Simulation summary

Q: What does HSE06 give for Ta at the Zr position in Mg2ScZrAu2Ag2 [P-4m2] (substitution level 1/4) (remark: doubtful: it includes the strain energy of another functional's geometry)?
A: The substitutional energy is 1.66 eV.

Q: What does GAM give for Ta at the Ce position in a sheet of CeH2P2O6 (substitution level 1/4)?
A: The substitutional energy is 0.34 eV.

Task: estimate the SevenNet-0 (machine-learned potential) result for Fe at the Co position (next to 4 Co, 4 Ru and 4 Ta) in Ta2Ru3Co3 [P-4m2] (substitution level 1/12).
Answer: substitutional energy 0.11 eV

Task: estimate the LDA result for Hg substituting for In in In [I4/mmm] (1 in 32) (remark: doubtful: it includes the strain energy of another functional's geometry).
Answer: substitutional energy -0.05 eV

Task: estimate the r2SCAN+D3(BJ) result for Co substituting for As (site 1 of 2) in monoclinic As2Se3 [P21/c] (1 in 16).
Answer: substitutional energy 1.21 eV

Task: estimate the r2SCAN+D3(BJ) result for Cl substituting for Se (next to 1 Ir and 2 Sn) in IrSnSe4 [C2/m] (1 in 24).
Answer: substitutional energy -1.26 eV

Task: estimate the GAM result for Sr substituting for Nb (6-fold site) in Nb3Si2 [P4/mbm] (1 in 18) (remark: doubtful: it includes the strain energy of another functional's geometry).
Answer: substitutional energy 5.28 eV

Q: What does r²SCAN give for In at the Si position in CaMoSiO5 [C2/c] (substitution level 1/4)?
A: The substitutional energy is 4.72 eV.

Q: What does vdW-DF-C09 give for Cr at the Al position in NiAl2O4 [I4_1/amd] (substitution level 1/8) (remark: doubtful: it includes the strain energy of another functional's geometry)?
A: The substitutional energy is 2.85 eV.

Task: estimate the r²SCAN result for S at the F position (3-fold site) in LiSr3Be3B3O9F4 [R3m] (substitution level 1/8).
Answer: substitutional energy 7.41 eV

Q: What does GAM give for Ga substituting for Sc in ScInF4 [P-1] (1 in 6) (remark: doubtful: it includes the strain energy of another functional's geometry)?
A: The substitutional energy is 4.51 eV.

Q: What does TM give for P substituting for O (3-fold site) in Hf3TiO8 [P-43m] (1 in 16) (remark: doubtful: it includes the strain energy of another functional's geometry)?
A: The substitutional energy is 8.51 eV.

Task: estimate the PBEsol result for Ga substituting for Fe in LaFeCN [P4/nmm] (1 in 8) (remark: doubtful: the cells may be in different spin or electronic states, so their differences needn't come from the stated change).
Answer: substitutional energy 1.86 eV

Task: estimate the PBEsol result for Ti at the Sc position in a sheet of ScI3 (substitution level 1/8).
Answer: substitutional energy 2.10 eV

Task: estimate the LDA result for vanadium at the Zn position in wurtzite ZnS [P6_3mc] (substitution level 1/24) (remark: doubtful: it includes the strain energy of another functional's geometry).
Answer: substitutional energy 1.67 eV

Q: What does r2SCAN+rVV10 give for N substituting for O (site 1 of 3) in FeSeO3F [P21/c] (1 in 24) (remark: not the ground state; doubtful: it includes the strain energy of another functional's geometry)?
A: The substitutional energy is 4.14 eV.